1. In3Ga3AlAs7 [R3m]: BEEF-vdW calculated electronic band gap 0.00 eV
2. RuPt3 [Pm-3m]: BEEF-vdW V/N 15.4 Å3/atom
3. LiLaS2 [R3m]: PET-MAD-S 1.6 (machine-learned potential) (remark: without LO-TO splitting) highest-frequency Γ mode without LO–TO splitting 293 cm⁻¹
4. Pd3In2 [I4/mmm]: SCAN+rVV10 electronic density of states near the Fermi level (within about 0.2 eV) 0.325 states/eV per atom
5. Cs2RbGaF6 [R-3]: DD-r²SCANH calculated minimum direct band gap 11.96 eV
6. TiZnGa [P-6m2]: hybrid DFT (HSE06) Debye temperature ΘD from the average sound velocity 478.3 K
7. La3C [R-3m]: DFT (PBEsol) elastic constant C13 12.44 GPa, elastic constant C33 30.35 GPa, elastic constant C44 5.06 GPa, orientationally averaged unscreened plasma frequency 3.455 eV, unscreened plasma energy in the basal plane 3.574 eV, intraband plasma frequency ωp (E ∥ c) 3.203 eV
8. LiCu2Si [Fm-3m], at 20 GPa: DFT (LDA) electronic density of states near the Fermi level (within about 0.2 eV) 0.192 states/eV per atom, average band velocity magnitude at EF 11.48 10⁵ m/s
9. CsRbH4As2 [Pm]: MACE-MPA-0+D3(BJ) (machine-learned potential) V/N 24.0 Å3/atom
10. Fr3CsBr4Cl4 [Amm2]: PET-MAD-S 1.6 (machine-learned potential) V/N 40.9 Å3/atom
11. cubic BAs [F-43m], +2.25% shear strain between [110] and [001]: r²SCAN0 calculated minimum direct band gap 4.538 eV [observed: unstrained BAs (F-43m): smallest direct gap = 4.12 eV (298 K, ellipsometry)]
12. Ti7MnGe4 [C2/m]: DFT (PBEsol) average distance from Mn to its 9 nearest neighbors 2.603 angstrom, average distance from Ti to its 9 nearest neighbors 2.754 angstrom
13. GaAlSb2 [C2/m]: DFT (r2SCAN) (remark: doubtful: the gap is so narrow that the bands may be inverted) hole effective mass (harmonic mean over directions) 0.197 m₀
14. Sr2Cu2SSeF2 [P4mm]: DFT (PBEsol) lowest zone-centre optic mode frequency (negative when imaginary) 64.54 cm⁻¹, mean high-frequency relative permittivity 5.832, directionally averaged long-wavelength refractive index 2.415
15. Rb2K3LiO2Te [Pmm2]: DFT (PBEsol) lowest zone-centre optic mode frequency (negative when imaginary) 52.63 cm⁻¹
16. Ni5AuSn6 [R-3], -1.5% biaxial strain in the (0001) plane: hybrid DFT (HSE06) calculated electronic band gap 0.00 eV
17. HgCd2S2Se [Imm2]: DFT (r2SCAN) transverse wave speed cT in a polycrystalline solid 1.621 km s⁻¹, Debye temperature ΘD from the average sound velocity 181.9 K
18. Ca4ZnSe5 [I-4m2]: DFT (PBEsol) formation energy per atom -1.47 eV atom⁻¹
19. Ni5ZnSe [P4/mmm]: SevenNet-l3i5 (machine-learned potential) lowest zone-centre optic mode frequency (negative when imaginary) 103.6 cm⁻¹
20. Y2Sc2InN5 [R3m]: DFT (r2SCAN) V/N 12.9 Å3/atom
21. Mn3Mo [Immm]: SevenNet-0 (machine-learned potential) (remark: doubtful: it relaxed to a cell whose proportions differ from the given one's by over 8%) lowest zone-centre optic mode frequency (negative when imaginary) 84.32 cm⁻¹
22. Ba4Ag2AsP [P2/m]: PET-MAD-S 1.6 (machine-learned potential) K0 22 GPa
23. MgCdS2 [P4/mmm], on the lattice of MgCdSe2: rev-vdW-DF2 lowest zone-centre optic mode frequency (negative when imaginary) 38.31 cm⁻¹
24. CaIn2GaAl [I-4m2]: DFT (PBEsol) formation energy per atom -0.19 eV atom⁻¹